| crystal | case | functional | remark | result |
|---|---|---|---|---|
| amorphous InGaZnO4 with 6.9 OH per nm² | O atom (bonded to C, and to Ga of the surface) of intact adsorbed acetic acid, coverage 0.86 per nm² | r2SCAN ΔSCF on r2SCAN+rVV10 geometries | its lab check passed, but had no case like this; one small patch, and a learned potential made the glass; the surface is metastable, as it has a lower form | E_B(O 1s) (adsorbate-free surface E_vac = 0, calibrated to one experimental line) 537.21 eV; XPS chemical shift of O 1s from the substrate component 2.66 eV; initial-state O 1s chemical shift referenced to the substrate signal 1.18 eV; O 1s final-state shift vs. the substrate line 1.48 eV |
| isolated neutral Ru–Xe diatomic system | lowest state found, referenced to the free atoms | scalar-relativistic LDA | not checked against measurements | potential energy of interaction with the atoms 1.4 Å apart 47.78 eV; potential energy of interaction with the atoms 1.5 Å apart 30.84 eV; potential energy of interaction with the atoms 1.6 Å apart 19.81 eV; potential energy of interaction with the atoms 1.8 Å apart 7.682 eV; potential energy of interaction with the atoms 2 Å apart 2.395 eV; potential energy of interaction with the atoms 2.2 Å apart 0.258 eV |